DFT results

Task: estimate the DFT-PBEsol result for a zinc-on-gallium substitution (Zn(Ga)) (4-fold site) in Sr2Au4Ga3Ge (#21) (1 in 9) (remark: doubtful: it relaxed to a cell whose proportions differ from the given one's by over 8%).
Answer: mean density of states in a window of roughly ±0.4 eV centred on EF 0.411 states/eV per atom

Task: estimate the DFT-HSE06 result for a neutral iridium antisite on the indium site (Ir(In)) in Ir3RhIn4 (#139) (32-atom cell).
Answer: mean density of states in a window of roughly ±0.4 eV centred on EF 0.398 states/eV per atom

Task: estimate the r2SCAN+rVV10 result for a neutral iridium antisite on the nickel site (Ir(Ni)) in CaIrNi (#12) (36-atom cell).
Answer: mean density of states in a window of roughly ±0.4 eV centred on EF 0.670 states/eV per atom

Q: What does vdW-DF3-opt2 give for Ba4Ga3Ge (#25)?
A: The mean density of states in a window of roughly ±0.4 eV centred on EF is 0.924 states/eV per atom.

Q: What does MVS give for Ti3Ir2NiSi3 (#189)?
A: The mean density of states in a window of roughly ±0.4 eV centred on EF is 0.663 states/eV per atom.

Q: What does DFT-HSE06 give for a neutral Cu vacancy (7-fold site) in CaCu6Sb4 (P3) (33-atom cell)?
A: The mean density of states in a window of roughly ±0.4 eV centred on EF is 0.299 states/eV per atom.

Q: What does r2SCAN+SOC give for a neutral hafnium vacancy defect (Vac(Hf)) (site 2 of 4) in Hf4SSe6Te (#156) (36-atom cell)?
A: The mean density of states in a window of roughly ±0.4 eV centred on EF is 0.227 states/eV per atom.

Task: estimate the DFT-HSE06 result for La4Pt2Pd6Al7Ni (Amm2) (middle pair).
Answer: mean density of states in a window of roughly ±0.4 eV centred on EF 0.565 states/eV per atom

Q: What does DFT-PBEsol give for a selenium-on-iodine substitution (Se(I)) in Cs2TaI6 (#225) (1 in 24)?
A: The mean density of states in a window of roughly ±0.4 eV centred on EF is 0.622 states/eV per atom.

Task: estimate the optB88-vdW result for LaPd6Cu6 (#12).
Answer: mean density of states in a window of roughly ±0.4 eV centred on EF 0.317 states/eV per atom

Task: estimate the DFT-r2SCAN result for a neutral scandium vacancy defect (Vac(Sc)) (site 2 of 3) in Sc5IrPt4 (#123) (40-atom cell).
Answer: mean density of states in a window of roughly ±0.4 eV centred on EF 0.539 states/eV per atom

Task: estimate the HISS result for a copper-on-palladium substitution (Cu(Pd)) (site 3 of 4) in Pd9NiIn2 (#123) (1 in 18).
Answer: mean density of states in a window of roughly ±0.4 eV centred on EF 0.347 states/eV per atom

Task: estimate the OFR2 result for Mg4Co3RhSi2 (Amm2).
Answer: mean density of states in a window of roughly ±0.4 eV centred on EF 0.547 states/eV per atom

Q: What does DFT-PBEsol give for a tantalum-on-titanium substitution (Ta(Ti)) in Ti2Ni2Ag (#127) (1 in 12)?
A: The mean density of states in a window of roughly ±0.4 eV centred on EF is 0.845 states/eV per atom.

Q: What does DFT-PBEsol give for Sr4RuFeO8 (Cmmm)?
A: The mean density of states in a window of roughly ±0.4 eV centred on EF is 0.387 states/eV per atom, the spin polarisation near the Fermi level is -42.92 % and the largest local spin magnetic moment μ_spin is 2.246 μ_B.

Q: What does r2SCAN-L give for a neutral Zn-on-Ga antisite in Mg3ZnGa4 (P-1) (32-atom cell)?
A: The mean density of states in a window of roughly ±0.4 eV centred on EF is 0.342 states/eV per atom.